HSE06 hybrid DFT gives Sc2SnSe4 (Pnma) a calculated band gap of 1.48 eV. r2SCAN meta-GGA gives AcRuH3 (Pm-3m) a mass density of 9.43 g/cm^3, a decomposition energy ΔE_d (compound minus competing phases) of 129 meV/atom, an E_coh of 3.78 eV atom⁻¹ and a density of states at the Fermi level of 0.31 per eV per atom. r2SCAN meta-GGA predicts that LiNiRuGe (P42/mmc) has an rms group velocity of electrons at the Fermi energy of 5.83 10⁵ m/s and an anisotropy ratio of the plasma frequency (max/min) of 1.40. r2SCAN+rVV10 gives BiPtSe (P3m1) a volume per atom of 23.0 Å³/atom.